Calculated properties

formula; symmetry; method; remark; result; measured
Al4Ag2Ti3; Cmmm; r²SCAN; the magnetic order is undecided; "maximum local magnetic moment 0.40 μB; saturation magnetization 0.08 T; magnitude of the spin polarisation of the Fermi-level density of states 13 %; E(lowest non-FM order) − E(FM) 0.0 meV per magnetic atom"; -
Ga2SrBaLi2N4; P21; HSE06; -; "computed minimum vertical gap between the valence and conduction bands 2.82 eV; computed E_gap with SO coupling 2.82 eV"; -
Ga7InMg4Te16; P-4; the study of doping limits (r2SCAN, against HSE06's band edges); -; "n-type doping limit below the CBM 0.13 eV; p-type dopability limit above the valence band edge 0.71 eV; minimum of the electron and hole doping limits 0.13 eV"; -
Al2ZnRu; Fm-3m; r²SCAN; -; cell volume per atom 14 Å³ per atom; -
PtW5Ta3; P4/nmm; r²SCAN; -; cell volume per atom 16 Å³ per atom; -
Zr5N6; P63/mmc; r²SCAN; -; "mass density 6.78 g cm⁻³; decomposition energy (negative if stable) 235 meV atom⁻¹; cohesion energy 6.83 eV/atom; Fermi-level density of states 0.29 per eV per atom"; -
MgAl2GeN4; I-42m; r²SCAN; -; "energy of the self-trapped hole level above the valence band maximum 0.94 eV; self-trapping energy EST of a hole 0.30 eV"; -
Hg3Na16Te8; R3m; r2SCAN+rVV10; -; heat of formation -1.0 eV/atom; -
Sn3Mg5Si2P10(310) surface; I-4; r2SCAN+rVV10; may be polar; surface energy 1.1 J m-2; -
Al3MgY5; P63/mcm; r²SCAN; -; "shear modulus μ 38 GPa; elastic modulus 92 GPa"; -
Dy14In2O25; P1; r²SCAN; -; K0 152 GPa; -
Ga2SbP; Pna21; r2SCAN+rVV10; -; "shear modulus μ 45 GPa; elastic modulus 111 GPa"; -
Ti2CoS4; P-3m1; r²SCAN; -; K0 70 GPa; -
MnAu3Sn4; P-3m1; r²SCAN; -; K0 79 GPa; -
SnBe2SiP4(101) surface; I-4; r²SCAN; may be polar; surface energy 1.2 J m-2; -
RhMo2; P21/m; r²SCAN; -; heat of formation -0.1 eV/atom; -
Pb2O3(10-2) surface; P21/c; r²SCAN; -; surface energy 0.5 J m-2; -
Ga2Ta(131) surface; Cmcm; r²SCAN; -; work function 4.4 eV; -
NbNaO3; P2/c; r²SCAN; -; "mass density 3.84 g cm⁻³; cohesion energy 5.87 eV/atom"; NbNaO3 (orthorhombic, Pbcm): density 4.55 g/cm³
IrSiSe3(0001) surface; R-3; r2SCAN+rVV10; -; surface energy 0.2 J m-2; -
Sn3Tl5La2; Cmmm; r²SCAN; -; K0 45 GPa; -
Cu21La24Sb32; R3; r²SCAN; -; cell volume per atom 25 Å³ per atom; -
Tc2Zr2C3; C2/m; PBE0; -; computed energy gap 0.0 eV; -
In3Cu2; P-3m1; r²SCAN; -; heat of formation 0.0 eV/atom; -